Simulation summary

1. a free-standing (112) film of 8 cation layers cut from tetragonal (P42/nmc) HfO2, indexed on a 3.6 × 3.6 × 5.2 Å cell, 2×1 cell, bare: one-shot HSE06 on r2SCAN+rVV10 orbitals and geometries (remark: this method missed its lab check; it may have no barrier to the lower form; only metastable; the k-mesh can miss a band edge) ionisation energy (from the bulk band edge, mean of both faces) 7.97 eV
2. hydroxylated monoclinic ZrO2(-111), with 4.5 bridging OH per nm², reaction [C4H9S]* + MoCl5 → Cl* + [C4H9S]MoCl4 at a full inhibitor layer of butanethiol (bound by BuSH + OH* → C4H9S* + H2O; 3.0 per nm²), 1.33 nm² cell: rev-vdW-DF2//r2SCAN+rVV10 (remark: not checked against measurements) reaction energy (from the separated reactants to the separated products) -0.33 eV
3. bare amorphous InGaZnO4, surface In atom (bonded to 4 O, and to C of the adsorbate; 1.1 Å below the adsorbate-free surface's top heavy atom) beside intact adsorbed AlMe3, coverage 0.86 per nm²: r2SCAN on r2SCAN+rVV10 geometries (remark: one small patch, and a learned potential made the glass; at best metastable, as a reacted form is lower) Bader charge of In (ground state) 1.81 e, Bader charge of In (with the core hole, counting its charge) 2.23 e
4. H-transfer step from adsorbed CHCHC(C)O to the Mo(321) surface, CHCHC(C)O* → CCHC(C)O* + H*: harmonic transition-state theory on r2SCAN+rVV10//rev-vdW-DF2 (remark: the same calculation in rev-vdW-DF2 missed its lab check on barriers) log10 of the forward rate constant in s⁻¹ (200 °C) 8.8, log10 of the forward rate constant in s⁻¹ (300 °C) 9.6, log10 of the forward rate constant in s⁻¹ (400 °C) 10.2, log10 of the backward rate constant in s⁻¹ (300 °C, per site at unit coverages) 5.1
5. hydroxylated α-Al₂O₃(0001) with a bridging OH density of 15.3 nm⁻², band of the O-H stretch of hydrogen-bonded OH bonded to two Al (the higher in wavenumber of 2 such; one mode per cell) at the reacting site after the step O-H* + Hf(OMe)4 → O-Hf(OMe)3* + MeOH, 1.4 nm² surface cell: r2SCAN+rVV10 (remark: not checked against measurements; the product may have lower forms) infrared intensity (per cell, field normal to the surface) 250 km/mol
6. amorphous In-Ga oxide (In:Ga = 2:1), In atom (with a share of the trapped electrons; neighbours O at 2.18, 2.18, 2.18 and 2.21 Å; nearest metal In at 2.82 Å; 1.88 Å from the defect) at an O vacancy holding one H (charge -1; as H on metal; the missing O was bonded to 2 In and 1 Ga; nearest metals In at 1.4 Å, In at 1.9 Å, Ga at 2.2 Å, In at 3.4 Å and In at 3.4 Å): r2SCAN ΔSCF (remark: not checked against measurements; a learned potential made the glass; metals trap two of the electrons, and in HSE06 such forms are almost never as stable as charge +1; without the cell's charged background, about 0.2 eV higher per unit of positive charge) core-level In 3d binding-energy shift (relative to its element's mean in the defect-free film) -0.23 eV
7. Al at the coherent Cu(111)/bilayer h-BN interface, area per solute 0.66 nm², supercell with 1:1 surface cells, rotation angle 0°, in-plane strains in BN of 0.7% and 0.7%: r2SCAN+rVV10 (remark: the same calculation in r2SCAN missed its lab check; an idealized interface, with no sites tried inside the BN; may not be fully relaxed; includes a transfer of charge that parted faces wouldn't have) Rice-Wang change in the work of separation per solute atom (negative if embrittling) (solute on the BN fracture surface) 4.21 eV, change in the work of separation per area (solute on the BN fracture surface) 1.02 J/m²
8. yttrium-doped ZrO₂ in the polar Pca2_1 phase, Y on 6.25% of cation sites with compensating V_O on 1.56% of O sites, fully relaxed Zr₃₀Y₂O₆₃ supercell, one special quasi-random structure: r²SCAN mean static permittivity (at fixed strain) 26.0, mean optical permittivity 4.94, static permittivity along the long axis a (at fixed strain) 21.7, static permittivity along b (at fixed strain) 27.4, static permittivity along the polar axis c (at fixed strain) 29.0